Simulation summary

* perovskite SrZrO3/BaZrO3 (111) superlattice, repeating sequence of 3 then 1 cation planes, unstressed cell: r2SCAN+rVV10 (remark: not checked against measurements) energy with respect to 0.75 SrZrO3 + 0.25 BaZrO3 in their perovskite phases 45.2 meV per formula unit